DFT results

classical Monte Carlo in a field (on HSE06's couplings and r2SCAN+U's moments) gives double perovskite Lu2NiMnO6 (couplings: orders-hse06, transition: Curie, tesla: 5) a maximum magnetic entropy change for a field change of 5 T of 5.4 J/(kg K) and a volumetric ΔS_max magnitude (0–5 T) of 47 mJ/(cm³ K). UppASD on a fit to orders in r2SCAN+U gives SrLaMnRhO6 (space group #146) (couplings: orders, transition: Curie, tesla: 5) a maximum magnetic entropy change for a field change of 5 T of 2.1 J/(kg K) and a volumetric ΔS_max magnitude (0–5 T) of 14 mJ/(cm³ K).